Computed values

compound; system; functional; remark; isotropic hyperfine interaction with the oxygen-17 nucleus [MHz]; axial component of the ¹⁷O hyperfine tensor, (A∥ − A_iso)/2 [MHz]
alpha-quartz SiO2; Al atom occupying a Si lattice site next to a B atom occupying a Si lattice site, charge -1, spin 1/2, about C1 symmetry, nucleus: O with 1 B at 1.53 Å and 1 Al at 1.84 Å, with the most spin; r2SCAN on HSE06 geometries; "HSE06, which gave the structure, may spread the hole too far; in a test radical the isotropic part was over 25% off the all-electron value"; -97.8; -120